DFT results

According to r²SCAN, Ni8OSe15 (space group P1) has a largest atomic moment of 1.27 μB and a magnetisation of 0.00 T.

According to r²SCAN, the Cu2C3Se2 (001) surface (space group P2_1/m) has a surface energy of 0.04 J/m2.

At the r²SCAN level, the Al20Zn7Mo9 (62-1) surface (space group C2/m) shows a work function of 4.43 eV.

At the r²SCAN level, Pt5RuNi6 (space group P4/mmm) (remark: the magnetic order is undecided) shows a net magnetic moment of 0.41 μB/atom.

According to r²SCAN, the (001) surface plane of ThMo2O8 (thorium molybdate) (space group P2_1/c) has an ionization energy of 7.90 eV.

According to r²SCAN, the (110) surface of CuGa2PN4 (space group Pmn21) has an ionization energy of 4.92 eV.

According to r²SCAN, SnGa2MgN4 (space group Pc) has a volume of 12.6 Å³/atom.

At the r²SCAN+rVV10 level, the MgCu2Cs2I3Br3 (101) surface (space group P2_1/m) shows a surface energy of 0.14 J/m2.

According to r²SCAN, Fe4B (space group P-42_1c) has a bulk modulus of 179 GPa. In the lab, Fe4B (amorphous) shows a bulk modulus of 141 GPa (293 K).

At the PBEsol against the same mixture relaxed again level, ZnCa3O4 (space group I-43m) (compare: mixture) shows an energy in PBEsol above the mixture of its competing phases of 67 meV per atom.

According to HSE, Hf3GeO8 (space group I-42m) has a formation energy of -3.15 eV/atom.

According to a fit to the RPA's screening (on r²SCAN's bands), AlCu2BTe4 (space group I-4) has an inverse range of the screening of 1.21 Å⁻¹.

According to r²SCAN+U, SrNiO3 (strontium nickelate) (space group Pnma) has a shear modulus of 51 GPa and a Young's modulus of 130 GPa.

At the r²SCAN+rVV10 level, the (010) surface of KBaRh3PtBi4 (space group P-1) shows a surface energy of 0.72 J/m2.

At the HSE level, UCuBa2O6 (space group I4/m) shows a calculated least direct gap of 3.16 eV.

At the r²SCAN level, GeSi3O8 (space group P3221) shows a net magnetic moment of 0.00 μB/atom.

At the DD-r²SCANH with spin-orbit coupling level, CaUO4 (calcium uranate) (space group R-3m) shows a calculated band gap of 3.91 eV.

According to r²SCAN+rVV10, Ca3HgMo4O16 (space group P-4) has a formation energy of -2.50 eV/atom.

At the r²SCAN level, Cu18In9Ga8CmO36 (space group P-3m1) (remark: the magnetic order is undecided) shows a largest atomic moment of 6.36 μB, a magnetisation of 0.09 T and a lead of parallel spins over the best other order of 0.0 meV per magnetic atom.

According to r²SCAN, WScBa2O5N (space group I4mm) has a bulk modulus of 132 GPa.

At the HSE06, as a correction to r²SCAN level, the Rb14Si4Te3F24 (0001) surface (space group R3) shows an ionisation energy by HSE06 at the most stable face of 3.73 eV and an electron affinity by HSE06 of 0.36 eV.

According to r²SCAN, CaAu2Ge2 (space group I4/mmm) has a calculated band gap of 0.00 eV.

According to r²SCAN, the ZnBa4O (100) surface (space group Cmcm) (remark: on (100), N next to Ba, H to Ba and Zn) has a barrier to splitting adsorbed NH3 in r2SCAN of 0.82 eV, a barrier to splitting gaseous NH3 in r2SCAN of 0.13 eV, an energy of NH3's fragments side by side in r2SCAN of -1.67 eV and a transition-state energy for splitting NH3 in r2SCAN of 0.13 eV.

According to r²SCAN+rVV10, ordered Cs2Mg1.5Cd1.5Te4 (space group I222) has a density of 4.82 g/cm³, an energy above competing phases of 0 meV/atom and a cohesive energy of 2.86 eV/atom.